potassium silver bismuth selenide K4AgBiSe in Imma by r2SCAN+rVV10 → heat of formation -0.75 eV per atom
NaOH·H2O in Pbca by DFT-HSE06 → theoretical band gap 6.26 eV
Hf2ZrSe6 in P-3m1, wavelength: 1550 by HSE06 with independent particles → α_HSE06(1550 nm) 0 per μm, ε∞ (HSE06-IPA) 8.89
CsK3Si2As4 in Cm by r2SCAN+rVV10 → modulus of rigidity 9 GPa, E-modulus 24 GPa
Sc2B3C in Fmmm by DFT-r2SCAN → modulus of rigidity 220 GPa, E-modulus 492 GPa
LaO(NO3) in Pcca, (101) surface by DFT-r2SCAN → semilocal ionization energy 6.73 eV, CBM depth below vacuum (semi-local functional) 3.27 eV
(100)-oriented A15 Zr3Sn surface by DFT-r2SCAN → surface formation energy 1.56 J m-2
Ca2Cu6FePt7O24 in P-1 by r2SCAN+U → density ρ 9.00 g/cm^3, density of states at the Fermi level 0.277 per eV per atom
Tl3TaTe4 in Pnma by DFT-HSE06 → theoretical band gap 1.88 eV
zirconium mercury carbide Zr4Hg2C3 in P-3m1, (0001) surface by DFT-r2SCAN → vacuum work function 3.96 eV
PtZnSn in F-43m by DFT-r2SCAN → heat of formation -0.49 eV per atom
calcium mercury oxide CaHgO2 in R-3m, Na dopant on a Ca site (Na_Ca) by r2SCAN, against HSE06's band edges → acceptor transition level of the dopant relative to the valence-band maximum 0.75 eV, depth of the deepest CTL from the closest band edge 0.75 eV
Ta3SbO9 in P21/m by DFT-HSE06 → heat of formation -2.59 eV per atom
Ni8Zn3GeSi12 in Imm2 by DFT-r2SCAN → bulk modulus K 160 GPa
W-Cr-Sn compound WCrSn in P4/nmm by DFT-r2SCAN → heat of formation 0.26 eV per atom
CaVO(PO4) in C2/c by r2SCAN+U → theoretical band gap 0.78 eV
MgIn2GeSb4 in I-42m by r2SCAN+rVV10 → density ρ 5.14 g/cm^3, energy above the convex hull of competing phases 50 meV atom⁻¹, E_coh 2.93 eV per atom
Th2HfSe6 in P-31m, element: Se by r2SCAN+rVV10 → formation energy of a surface Se vacancy 4.49 eV
HfTi2SbN2 in P63/mmc by DFT-PBEsol → density ρ 8.88 g/cm^3, energy above the convex hull of competing phases 113 meV atom⁻¹, density of states at the Fermi level 0.64 per eV per atom
Hf-Ru-Ir-In compound HfRuIrIn in P42/mmc by DFT-r2SCAN → density ρ 14.61 g/cm^3, energy above the convex hull of competing phases 14 meV atom⁻¹, E_coh 6.23 eV per atom, density of states at the Fermi level 0.17 per eV per atom
copper titanium oxide Cu3TiO4 in C2/m by DFT-r2SCAN → density ρ 5.30 g/cm^3, energy above the convex hull of competing phases 34 meV atom⁻¹, E_coh 5.06 eV per atom
barium strontium copper telluride Ba3SrCu8Te8 in Pm by DFT-r2SCAN → average volume per atom 25.6 A^3/atom
TlErZnS3 in R-3m, (0001) surface by HSE06, as a correction to r2SCAN+rVV10 (remark: 4f levels left out) → E_vac − EC (HSE06) 2.21 eV
Li6MgTe4 in R-3m by r2SCAN+rVV10 → density ρ 3.77 g/cm^3, energy above the convex hull of competing phases 22 meV atom⁻¹, E_coh 3.09 eV per atom
modderite (cobalt monoarsenide), (001) surface by DFT-r2SCAN → surface formation energy 1.12 J m-2
strontium palladium phosphide SrPd5P3 in Cmcm by DFT-r2SCAN → average volume per atom 17.0 A^3/atom
Hf15Ti7RuWO48 in Cmm2 by r2SCANh → magnetization M 0.00 μB/atom
MnTiN2 in Pna21 by DFT-r2SCAN → average volume per atom 12.2 A^3/atom
SbP9 in P21/m by r2SCAN+rVV10 → average volume per atom 23.0 A^3/atom
Cd3(OH)2Cl4 in R-3m, (0001) surface by r2SCAN+rVV10 → semilocal ionization energy 8.42 eV, CBM depth below vacuum (semi-local functional) 7.28 eV
niobium oxide Nb6O in C2/m, (101) surface by DFT-PBEsol → vacuum work function 3.67 eV
As4S6 in Fd-3m, P on S's site by the study of a defect (r2SCAN+rVV10, along one configuration coordinate) → acceptor-related photoluminescence bandwidth (room temperature) 0.41 eV, Huang-Rhys factor of the defect 29.5